First-principles data

[PET-MAD-S 1.6 (machine-learned potential)] InGa2BP4 (P3m1), P3m1 order with 10% unlike pairs: V/N = 19.3 A^3/atom